gaseous PtF5⁺, triplet, cation of: platinum pentafluoride
functional: ωB97X-D3(BJ)
smallest platinum–fluorine internuclear separation (central atom to ligand): 1.804 angstrom
center-to-ligand d_max(Pt–F): 1.839 angstrom
smallest F–Pt–F bond angle: 90 °
largest ∠F–Pt–F: 178 °

clean GaN(0001) with N adatoms, strained by +1.5% in its plane, reaction 2 N (adatoms) → N2(g) (desorption of a group V dimer) at two adatoms in neighbouring hollows (bare N and bare N), not counting the cost of moving one adatom there from the 2×2 pattern, 1.08 nm² cell
functional: HSE06-D3(BJ)//r2SCAN+rVV10
remark: not checked against measurements
reaction energy to the separated products: 0.12 eV

the reaction CH3C(C)C(CH2)CH2* → CH2CCH2* + CH3CC* on Al-terminated RuAl(100)
functional: harmonic transition-state theory on r2SCAN+rVV10//rev-vdW-DF2
remark: the same calculation in rev-vdW-DF2 missed its lab check on barriers
log10(k_f/s⁻¹) at 200 °C: -7.4
log10(k_f/s⁻¹) at 300 °C: -3.8
log10(k_f/s⁻¹) at 400 °C: -1.2
log10(k_rev/s⁻¹) at 300 °C, per site at unit coverages: 1.9

gaseous zinc dichloride (ZnCl2), Cl atom (bonded to Zn; one of 2 alike), isolated molecule
functional: PBEsol ΔSCF on r2SCAN+rVV10 geometries
remark: its lab check passed, but lacked some of these elements
Cl 2p3/2 XPS binding energy on the vacuum scale with single-line experimental calibration: 206.15 eV
ΔBE(Cl 2p3/2) vs. Cl bonded to H in HCl(g): -1.24 eV